Calculated properties

crystal	space group	case	functional	remark	result	measured
Ga2PAs	P3m1	-	GLLB-SC	-	calculated smallest direct gap 1.593 eV	GaP0.5As0.5 (alloy, F-43m): smallest direct gap = 2.04 eV (polycrystal, 1e+17 carriers per cm³, 300 K, electroreflectance)
Ta7W	Im-3m	-	EAM (force field)	-	shear modulus (Hill average) 74.23 GPa; Young's modulus (Hill average) 198.6 GPa; elastic constant C11 276.0 GPa; elastic constant C12 168.2 GPa; elastic constant C44 91.96 GPa	-
Ge8S2Se5Te	Pm	-	rev-vdW-DF2	-	volume 23 Å³/atom	-
PtCuAl	F-43m	-	EAM (force field)	without LO-TO splitting	highest zone-center phonon frequency 262 cm-1	-
LiAuCu	Imma	-	PET-MAD-S 1.6 (machine-learned potential)	-	formation energy -0.3 eV/atom	-
PtCoFe6	R-3m	-	GGA-PBEsol	-	formation energy 0.0 eV/atom	-
breithauptite (NiSb)	P63/mmc	+2% biaxial strain in the (0001) plane	GGA-PBEsol	-	density of states within about 0.2 eV of the Fermi level 0.568 states/eV per atom; mean Fermi velocity 5.675 10⁵ m/s; energy relative to the unstrained cell 8.278 meV/atom; mean in-plane stress, positive in tension 3.893 GPa	-
RhFe	Cmmm	-	DFT-LDA	-	formation energy 0.2 eV/atom	-
CsRbSn2Cl6	P4/mmm	4 GPa	GGA-PBEsol	-	lattice constant a 5.281 Å; lattice constant c 10.57 Å; density 3.766 g/cm³; mean distance to the nearest neighbour 2.853 Å; shortest distance from Rb to its first shell of neighbours 3.690 Å; longest distance from Rb to its first shell of neighbours 3.734 Å	-
zirconium titanate (ZrTiO4)	Pmma	(001) plane strained biaxially by -3%	AM05	-	energy relative to the unstrained cell 18.88 meV/atom; mean in-plane stress, positive in tension -7.811 GPa	-
Ti3Fe5	Im-3m	(001) plane strained biaxially by -2%	GGA-PBEsol	doubtful	energy relative to the unstrained cell 12.72 meV/atom	-
ScCu2InO4	C2/m	(100) plane strained biaxially by +3.6%	GGA-PBEsol	-	energy relative to the unstrained cell 18.46 meV/atom; mean in-plane stress, positive in tension 6.189 GPa	-